Simulation summary

At the hybrid DFT (HSE06) level, N on O's site next to Sc on Hf's site in monoclinic HfO2 (P21/c) (charge +1, spin 1/2, on the O site with 3 Hf at a mean 2.08 Å, about C1 symmetry, nucleus: O with 3 Hf at 2.05 to 2.11 Å, 2.72 Å from the atom with the most spin) shows a principal ¹⁷O hyperfine value (smallest in size) of -4.32 MHz, a principal ¹⁷O hyperfine value (middle in size) of -4.41 MHz, a principal ¹⁷O hyperfine value (largest in size) of -18.8 MHz and a core-polarization part of the isotropic ¹⁷O hyperfine coupling of 3.78 MHz.